Calculated properties

luzonite-type InGa$_3$As$_4$ was studied in WC, where its E$_f$ equals -0.3 eV per atom. InAl$_2$BP$_4$ (Amm2, no. 38) was studied in DFT-PBEsol, where its E$_f$ equals -0.2 eV per atom. Pt$_4$S$_3$Se$_2$Te$_3$ (P3m1, no. 156) was studied in r2SCAN+rVV10, where its atomic volume equals 22 Å³/atom. Na3HF2 (P-3m1) was studied in DFT-r2SCAN, where its effective mass of electrons equals 0.55 m₀. Li$_6$As$_2$O$_6$SeS (R3, no. 146) was studied in HISS+SOC, where its computed direct gap E$_g$,dir equals 3.955 eV. Within DFT-PBEsol, AuCuAl (Ama2, no. 40) is found to have a mean density of states in a window of roughly ±0.2 eV centred on E$_F$ of 0.274 states/eV per atom, an isotropic shear modulus μ (Hill approximation) of 41.24 GPa, an E$_{VRH}$ of 113.4 GPa, a ħω_p (directional average) of 7.233 eV, a directionally averaged resistivity–mean free path product of 9.913 10⁻¹⁶ Ω m² and a Poisson's ratio (Hill) of 0.375. Hf2ZrGa3 (Cmmm) was studied in DFT-HSE06, where its bulk modulus B$_0$ equals 116 GPa. YRe$_2$Ga$_2$C (P4/mmm, no. 123) (on the lattice of YMn2Ga2C) was studied in DFT-r2SCAN, where its lowest optical phonon frequency at Γ (imaginary shown as negative) equals 84.76 cm^-1. Within PET-OMat-S (machine-learned potential), cubic BaFeO3 (Pm-3m) (+2.4% biaxial strain in the (111) plane) is found to have a lowest optical phonon frequency at Γ (imaginary shown as negative) of 144.3 cm^-1. MoPt$_2$Au$_2$ (P$\bar{3}$m1, no. 164) (+2% uniaxial strain along [1-100], other dimensions held) was studied in DFT-PBEsol, where its lowest optical phonon frequency at Γ (imaginary shown as negative) equals 30.71 cm^-1. Ir$_2$CoAl$_3$ (P$\bar{3}$m1, no. 164) was studied in SevenNet-l3i5 (machine-learned potential), where its atomic volume equals 13 Å³/atom. Within DFT-PBEsol, VRh3Ga2 (P4/mmm) is found to have a mean density of states in a window of roughly ±0.2 eV centred on E$_F$ of 0.503 states/eV per atom, an isotropic shear modulus μ (Hill approximation) of 98.02 GPa, an E$_{VRH}$ of 257.3 GPa, a C$_{11}$ of 381.5 GPa, a C$_{12}$ of 118.8 GPa and a C$_{13}$ of 190.1 GPa.